First-principles data

bare InP(110), surface P atom (bonded to H and 3 In; 0.4 Å below the adsorbate-free surface's top heavy atom) beside the adsorbed product of the step NH3 → NH2* + H* (NH3 dissociates at a bond to H), coverage 0.68 per nm²
functional: r2SCAN ΔSCF on r2SCAN+rVV10 geometries
remark: its lab check passed, but had no case like this; the product may have lower forms
P 2p3/2 binding energy (referenced to the vacuum level of the adsorbate-free surface, calibrated to one measured line): 134.02 eV
ΔEB(P 2p3/2) relative to the substrate line: 0.70 eV
initial-state contribution to the P 2p3/2 core-level shift relative to the substrate peak: 0.23 eV
P 2p3/2 XPS shift due to final-state effects, measured from the substrate's own peak: 0.47 eV